An O atom (neighbours Ga at 1.77 Å (which has 4 O), Ga at 1.86 Å (4 O), In at 2.10 Å (5 O); 3.3 Å from the defect) at an O vacancy (charge +2; the missing O was bonded to 1 In and 2 Ga; nearest metals Ga at 2.1 Å, In at 2.2 Å, Ga at 2.4 Å, Zn at 3.0 Å and Ga at 3.0 Å) in InGaZnO4 quenched into the amorphous state at 270 K ps⁻¹ (1 eV broadening applied, energy calibrant: measured ZnO peak) was studied in r²SCAN with a full core hole (remark: not checked against measurements; a learned potential made the glass; includes a lasting rearrangement of the glass), where its absolute height of the 1st of 2 peaks in the oxygen K-edge absorption spectrum equals 1.20 Mb and its O K-edge XANES peak height (absolute cross section, 2nd of 2 peaks) equals 0.90 Mb.